zinc-blende GeSi (space group F-43m), Nb on Ge's site; DD-RSH-CAM; nearest-neighbor Nb-Si distance (charge state +1): 2.45 Å; displacement of Nb from the lattice site in charge state +1: 0.88 Å; nearest-neighbor Nb-Si distance (charge state 0): 2.46 Å; displacement of Nb from the lattice site in charge state 0: 0.32 Å; nearest-neighbor Nb-Si distance (charge state -1): 2.44 Å; displacement of Nb from the lattice site in charge state -1: 0.14 Å